First-principles data

beta-Si3N4 (P63/m), C on N's site, 2c (on the threefold axis) N site, charge -1 by DFT (PBEsol) -> C-Si bond length (3 nearest Si atoms) 1.74 Å, k_stretch(C–Si) for the 3 nearest Si atoms 21.9 eV/Å²